First-principles data

Q: What does PBEsol on HSE06 geometries give for Tc_{Al} in sapphire (alumina) (charge +3, spin 1/2, about C1 symmetry, nucleus: Tc with 6 O at 1.76 to 1.97 Å, part of the defect and with the most spin) (remark: not checked against measurements)?
A: The C_Q(⁹⁹Tc) is -34.2 MHz.